DFT results

α-cristobalite SiO2(101) with a single-silanol density of 4.9 nm⁻², band of the bend of OH bonded to Si (mixed with the Si-O stretch of OH bonded to Si; motion of the slab's own bonds; the 3rd highest in wavenumber of 3 such; one mode per cell) at the reacting site after the step O-H* + SiPh(OMe)3 → O-SiPh(OMe)2* + MeOH, A_cell = 1.6 nm²; r²SCAN+rVV10 (remark: not checked against measurements; the product may have lower forms); IR intensity per cell from the dynamic dipole normal to the surface: 4.0 km/mol
adsorbate-free Si(001)-(2x1), band of the bend of SiH bonded to three Si (2 modes per cell) at the reacting site after the step SiH3CH3(g) → SiH2CH3* + H* (at the two atoms of one dimer (bare Si and bare Si)), A_cell = 2.4 nm²; rev-vdW-DF2 (remark: not checked against measurements; the product may have lower forms); IR intensity per cell from the dynamic dipole normal to the surface: 0.2 km/mol
adsorbate-free Ir(111), band of the Ir-C stretch of CH3 bonded to Ir (one mode per cell) at the reacting site after the step SiMe3* → SiMe2* + Me* (earlier: SiMe3(NMe2) dissociates at its bond to NMe2), A_cell = 1.0 nm²; r²SCAN+rVV10 (remark: not checked against measurements; the product may have lower forms); IR intensity per cell from the dynamic dipole normal to the surface: 0.0 km/mol
amorphous InGaZnO4 with a surface OH density of 6.9 nm⁻², band of the torsion of OH bonded to Mo (mixed with the bend of OH bonded to Mo; one mode per cell) at the reacting site after the step O-MoO2Cl* + H2O → O-MoO2(OH)* + HCl (earlier: MoO2Cl2 binds at O-H and loses Cl as HCl), A_cell = 1.2 nm²; r²SCAN+rVV10 (remark: not checked against measurements; one small patch, and a learned potential made the glass; the product may have lower forms); IR intensity per cell from the dynamic dipole normal to the surface: 30 km/mol
bare Ru(0001), band of the Ru-C stretch of C bonded to Ni, O and Ru (mixed with the motion of the slab's own bonds; skeletal bend at Ni bonded to three C and three Ru; 2 modes per cell) at the reacting site after the step Ni(CO)4 → Ni(CO)3* + CO*, 1.0 nm² cell; rev-vdW-DF2 (remark: not checked against measurements; the product may have lower forms); IR intensity per cell from the dynamic dipole normal to the surface: 0.9 km/mol
hydroxylated monoclinic HfO2(-111), with 2.3 terminal OH and 2.3 bridging OH per nm², band of the Hf-O stretch of OH bonded to Hf (one mode per cell) at the reacting site after the step (O)2HfCl2* + H2O → (O)2HfCl(OH)* + HCl (earlier: HfCl4 binds at O-H and loses Cl as HCl, then the grafted group loses Cl as HCl to another O-H), 1.3 nm² cell; r²SCAN+rVV10 (remark: not checked against measurements; the product may have lower forms); IR intensity per cell from the dynamic dipole normal to the surface: 4.2 km/mol
β-Si3N4(0001) surface terminated with 6.0 NH2 and 6.0 NH per nm², band of the antisymmetric N-H stretch of NH2 bonded to Si (one mode per cell) at the reacting site before the step N-HfCl3* + N2H4 → N-HfCl2(NHNH2)* + HCl (earlier: HfCl4 binds at N-H and loses Cl as HCl), A_cell = 1.5 nm²; GGA-PBEsol (remark: not checked against measurements; rough, from few k-points); sum of the two in-plane components of the infrared intensity per cell: 31 km/mol
adsorbate-free Mo(110), band of the up-and-down vibration of H bonded to three Mo (mixed with the in-plane vibration of H bonded to three Mo; one mode per cell) at the reacting site after the step NH2* → NH* + H* (earlier: NH2 is adsorbed alone), A_cell = 1.1 nm²; rev-vdW-DF2 (remark: not checked against measurements; the product may have lower forms); IR intensity per cell from the dynamic dipole normal to the surface: 0.8 km/mol
Ge(100)-(2×1) with the dangling bond of each dimer atom saturated by H, band of the bend of GeH bonded to three Ge (8 modes per cell) at the reacting site before the step Ge-H* + Hf(NMe2)4 → Ge-Hf(NMe2)3* + HNMe2, A_cell = 1.3 nm²; GGA-PBEsol (remark: not checked against measurements); IR intensity per cell from the dynamic dipole normal to the surface: 0.9 km/mol
bare (10-10) surface of AlN, band of the antisymmetric C-H stretch of CH3 bonded to N (mixed with the C-H stretch of CH3 bonded to N; the 2nd highest in wavenumber of 3 such; 7 modes per cell) at the reacting site after the step Hf(NMe2)4 → Hf(NMe2)3* + NMe2*, A_cell = 0.9 nm²; rev-vdW-DF2 (remark: not checked against measurements; the product may have lower forms); IR intensity per cell from the dynamic dipole normal to the surface: 58 km/mol
H-covered In0.5Ga0.5P(001)-2×2, band of the antisymmetric C-H stretch of CH3 bonded to Zn (2 modes per cell) at the reacting site after the step Zn(CH3)2(g) + H* → ZnCH3* + CH4(g) (at a surface P atom; with one H on each dimer), 1.3 nm² cell; rev-vdW-DF2 (remark: not checked against measurements; the product may have lower forms); IR intensity per cell from the dynamic dipole normal to the surface: 1.4 km/mol
hydroxylated α-Al2O3(0001) surface with 15.3 bridging OH groups per nm², band of the symmetric Si-C stretch of CH3 bonded to Si (one mode per cell) at the reacting site after the step O-H* + SiMe2(NMe2)2 → O-SiMe2(NMe2)* + HNMe2, A_cell = 1.4 nm²; rev-vdW-DF2 (remark: not checked against measurements; the product may have lower forms); IR intensity per cell from the dynamic dipole normal to the surface: 0.0 km/mol